- orthorhombic HMnOF in Cmc2$_1$: PBEsol enthalpy of formation -1.61 eV per atom
- orthorhombic InGa$_4$P$_2$As$_3$ in Imm2: PET-OMat-S (machine-learned potential) enthalpy of formation -0.32 eV per atom
- rhombohedral CdHg$_2$Zn$_2$Se$_5$ in R3m: r2SCAN enthalpy of formation -0.56 eV per atom
- hexagonal Cu$_{10}$AlSn in P$\bar{6}$2m: PBEsol enthalpy of formation -0.06 eV per atom
- trigonal ZnHg$_4$S$_5$ in P3m1: r2SCAN (remark: doubtful) enthalpy of formation -0.32 eV per atom
- Y2NiZnO6 in C2/m: HSE06 (remark: doubtful: it includes the strain energy of another functional's geometry) enthalpy of formation -2.35 eV per atom
- trigonal B$_2$NAs in P3m1: PET-OMat-S (machine-learned potential) (remark: doubtful: it includes the strain energy of another functional's geometry) enthalpy of formation 0.32 eV per atom
- hexagonal TiN in P6$_3$/mmc: MACE-MPA-0 (machine-learned potential) enthalpy of formation -1.53 eV per atom; vs experimental value: TiN (cubic, Fm-3m): formation enthalpy = -338 kJ/mol (298 K)
- tetragonal BaHfP$_2$ in P4/nmm: HSE06 (remark: doubtful: it includes the strain energy of another functional's geometry) enthalpy of formation -1.24 eV per atom
- monoclinic ZrSeTe in C2: LDA (remark: doubtful: it includes the strain energy of another functional's geometry) enthalpy of formation -1.13 eV per atom
- rhombohedral HgP$_2$ in R3m: r2SCAN+rVV10 enthalpy of formation 0.04 eV per atom
- tetragonal La$_3$Mg$_4$Lu in P4/mmm: r2SCAN enthalpy of formation -0.10 eV per atom
- Pd2CuSn4 in R-3m: WC enthalpy of formation -0.30 eV per atom
- monoclinic RbLiH$_2$Br$_2$Cl$_2$ in C2, C2 order with 44% unlike pairs: PET-MAD-S 1.6 (machine-learned potential) (remark: doubtful: it relaxed to a cell whose proportions differ from the given one's by over 8%) enthalpy of formation -1.26 eV per atom
- tetragonal CaHfN$_2$ in P4/nmm: LDA (remark: doubtful: it includes the strain energy of another functional's geometry) enthalpy of formation -1.78 eV per atom
- Mg2Zn2S3Se in Cmm2: PBEsol enthalpy of formation -1.05 eV per atom